* quartz (SiO2) (space group P3_221, no. 154), V_Si-F_O pair, charge 0, spin 1/2, about C1 symmetry, nucleus: O with 2 Si at 1.61 to 1.62 Å, 2.52 Å from the atom with the most spin: r2SCAN on HSE06 geometries (remark: in a test radical the isotropic part was over 25% off the all-electron value) ¹⁷O Fermi contact term -5.48 MHz, anisotropic ¹⁷O hyperfine coupling constant b (A∥ = a + 2b) -12.4 MHz
* rearranged model of NH2- and NH-bearing amorphous Si3N4 with HCl adsorbed at an areal density of 0.9 nm⁻², reaction HCl(g) → HCl(surface, split or whole), 1.16 nm² surface cell: rev-vdW-DF2//r2SCAN+rVV10 (remark: not checked against measurements; a rebuilt layer, which a real surface needn't reach; its edge-sharing tetrahedra may be unusually reactive; one patch of a glass that a learned potential made) mean ΔE_rxn from zero up to this coverage -2.11 eV
* the gas-phase dissociative electron attachment e⁻ + GaMe2(SH) → GaMe(SH)⁻ + CH3: PBE0-D3(BJ)//ωB97X-D3(BJ) (remark: not checked against measurements) thermochemical threshold at 0 K 1.52 eV
* reaction intermediate of Ru(CH2CHCH2)2 + H2 → RuH2(CH2CHCH2)2 (oxidative addition, gas phase), singlet, with both the reactant and the product bonds: r2SCAN-D4//ωB97X-D3(BJ) (remark: not checked against measurements) relative enthalpy ΔH at 298 K (isolated reactants taken as zero) -65.5 kJ mol⁻¹
* a shorted capacitor of polar (Pca21) Hf0.5Zr0.5O2 (111) between Ru(0001) electrodes, 6 cation planes thick, ordered alloy, hcp Ru strained to fit the film, abrupt single-domain model, polarization counted from cubic fluorite, polarized from bottom to top, with one O vacancy just above cation plane 5 from the bottom (by its place in the cubic fluorite), on a site that is fourfold in the bulk, one per 45 Å², neutral cell, planes counted from the interface that the polarization points away from: r2SCAN+rVV10 (remark: not checked against measurements) out-of-plane polar displacement of cations relative to anions in cation layer 1 0.12 angstrom, out-of-plane polar displacement of cations relative to anions in cation layer 2 0.15 angstrom, out-of-plane polar displacement of cations relative to anions in cation layer 3 0.14 angstrom, out-of-plane polar displacement of cations relative to anions in cation layer 4 0.16 angstrom, out-of-plane polar displacement of cations relative to anions in cation layer 5 0.15 angstrom, out-of-plane polar displacement of cations relative to anions in cation layer 6 0.46 angstrom
* gaseous CMe⁻, triplet, anion of: methylcarbon: B2GP-PLYP-D3(BJ)//ωB97X-D3(BJ) (remark: the singlet is spin-contaminated, so the true gap is probably about twice this) ΔE_elec(singlet − triplet) 0.38 eV
* polar orthorhombic HfO2 (space group 29) with a cation-site Ti fraction of 12.5%, film orientation (001), biaxial strain +2%, alloy model: one Hf28Ti4O64 SQS, domain state: single, tensor axes: 1 = long axis, 3 = P direction from the fluorite reference: DFT-PBEsol (remark: not checked against measurements) stiffness tensor element c11 118 GPa, stiffness tensor element c22 331 GPa, stiffness tensor element c33 337 GPa, stiffness tensor element c23 91 GPa, stiffness tensor element c13 25 GPa, stiffness tensor element c12 15 GPa
* ordered Sc0.125Al0.875N (space group Cm, no. 8), Co_i, alloy with ordered site occupancies: DFT-HSE06 (remark: a lower state may be missing; less sure for a partly filled d or f shell; the host's gap may be too narrow; this method missed its lab check) (0/-1) CTL above the VBM 4.73 eV, (0/-1) CTL below the CBM 0.65 eV
* SiF4/Ru(0001), clean surface, non-dissociative adsorption, θ = 0.99 nm⁻²: vdW-DF2 (remark: the same calculation in r2SCAN+rVV10 missed its lab check) binding energy to the surface (negative if bound) -0.23 eV
* amorphous gallium zinc oxide (Ga:Zn = 1:5 in atomic ratio) with interstitial hydrogen, 150-atom supercell, sample 5: DFT-r2SCAN (remark: a learned potential made the glass; not checked against measurements; the RPA puts such levels lower in energy; the trap may ionise in a larger cell) energy of the conduction band minimum relative to the (+1/-1) transition level, between each charge state's most favourable site -0.58 eV
* VSi2 (space group P6_222, no. 180), one H atom captured by the V monovacancy: PBEsol on rescaled r2SCAN geometries (remark: not checked against measurements) log10 of the vacancy concentration per host atom required to trap 50% of the H at 100 °C -7.2, log10 of the vacancy concentration per host atom required to trap 50% of the H at 400 °C -4.4, log10 of the vacancy concentration per host atom required to trap 50% of the H at 800 °C -3.1
* XeF2 adsorbed on bare Cu(111), coverage 1.14 per nm², reacted: split into Xe (unbound) and 2 × F (on Cu), 2 Xe-F bonds opened: r2SCAN+rVV10 nonlocal dispersion component of E_ads -0.30 eV
* wurtzite GaN (space group P6_3mc, no. 186), Ru_Ga, charge state +1: PBEsol (partly with r2SCAN force constants) + T-matrix (remark: not checked against measurements; the defect's scattering is probably a little low; a weak resonance can come from the cell's size; from a small supercell, whose images affect the defect strongly) ν_res for phonon scattering 3.1 THz
* Si(nPr)(OMe)3 adsorbed on Mo(110), with half a layer of O in threefold hollows (2×1), non-dissociative adsorption, θ = 0.55 nm⁻²: vdW-DF2 shortest interfacial O-Mo bond, adsorbate O to substrate Mo 2.58 angstrom
* aqueous cleavage of the Sn-O bond of Sn(CH3)(OH)2-OSn(OH)2CH3 (a cluster model of a tin-oxo resist) by OH⁻, 3 more waters included explicitly, 1 mol dm⁻³ etchant, proceeds by hydrolysis: PBE0-D3(BJ)/SMD//B3LYP-D4 (remark: this method missed its lab check; includes the metal's uptake of water; the metal may hold too few waters; forms with a further bridge, which can be much lower, were left out) relative Gibbs energy of the pre-reactive complex (25 °C, separated reactants as zero) -45.2 kJ mol⁻¹, Gibbs free energy change from the separated reactants to the product complex at 25 °C -29.6 kJ mol⁻¹
* MgAl2O4 spinel (space group Fd-3m), C on Al's site, with the pure elements as reservoirs: r2SCAN with HSE06 band edges (remark: not checked against measurements) formation energy (E_F = E_g/2) 9.59 eV, ground-state defect charge for E_F − E_V = E_g/2 1 e
* Mn substituting for one Ir atom at a depth of 1.8 Å in Ir(100): r2SCAN+rVV10 on rescaled rev-vdW-DF2 geometries (remark: the same calculation in rev-vdW-DF2 missed its lab check on pure metals; the real surface reconstructs, unlike this one) E_sub (vs. free Mn atom and solid Ir) -4.43 eV, impurity segregation energy, E(this site) − E(same site type 3.8 Å deep) -0.19 eV
* the gas-phase dissociation TaCl4I → TaCl3I + Cl: PBE0-D3(BJ)//ωB97X-D3(BJ) (remark: not checked against measurements) energy required to break the bond at T = 0 K 3.59 eV
* gaseous SiH2FI, name: fluoroiodosilane: ωB97X-D3(BJ) ∠H–Si–I 109 degrees
* gas-phase reaction SiCl2(OiPr)2 → SiCl2(OiPr) + OiPr: CCSD(T)//PBE0-D3(BJ) (remark: not checked against measurements) BDE at 298 K 517.1 kJ mol⁻¹
* Si2N2O, recoiling O atom, sinoite structure, axes c < b < a, bonded to 2 Si, 200-atom cell at 0 K, kicked along [0.31 -1 -0.4], 80° from pointing at a bonded neighbour, on a line that passes 0.8 Å from the N atom 4.1 Å ahead, one trajectory after a recoil of 13.1 eV: r2SCAN molecular dynamics potential energy increase ΔU with respect to the ideal lattice after 2.68 fs 0.77 eV, potential energy increase ΔU with respect to the ideal lattice after 4.48 fs 1.75 eV, potential energy increase ΔU with respect to the ideal lattice after 6.31 fs 2.93 eV, potential energy increase ΔU with respect to the ideal lattice after 8.21 fs 4.26 eV, potential energy increase ΔU with respect to the ideal lattice after 12.38 fs 6.81 eV, potential energy increase ΔU with respect to the ideal lattice after 18.82 fs 9.05 eV
* an isolated pair of neutral Te and Hg atoms, lowest electronic state found, spin-unrestricted: scalar-relativistic r2SCAN expectation value of S² at a separation of 0.4 Å 2.01, expectation value of S² at a separation of 0.45 Å 2.00, expectation value of S² at a separation of 0.5 Å 2.01, expectation value of S² at a separation of 0.6 Å 6.01, expectation value of S² at a separation of 0.7 Å 1.01, expectation value of S² at a separation of 0.8 Å 2.01
* O vacancy near the interface of SiO2 on polar GaN surfaces, Ga-face (0001) GaN/a-SiO2 interface 1, site 1.2 Å into the SiO2, bonded to 1 Ga + 1 Si: DFT-HSE06 (remark: one site in one model; a metastable level; this method missed its lab check) trap energy E_T − E_V for the +2/+1 transition, with respect to the GaN valence band 2.62 eV, (+2/+1) charge transition level below the CBM of GaN 0.59 eV, (+2/+1) charge transition level above the VBM of amorphous SiO2 3.66 eV, separation between the amorphous SiO2 conduction-band edge and the +2/+1 trap level, E_C − E_t 3.81 eV, trap energy E_T − E_V for the +1/0 transition, with respect to the GaN valence band 2.04 eV, (+1/0) charge transition level below the CBM of GaN 1.17 eV
* MgO (space group Fm-3m, no. 225), H_i-H_i pair, charge -1, spin 1/2, about D2h symmetry: r2SCAN on HSE06 geometries (remark: this charge is never the stable one) total net spin on hydrogen atoms 0.66 electrons, total net spin on magnesium atoms 0.07 electrons, total net spin on oxygen atoms 0.27 electrons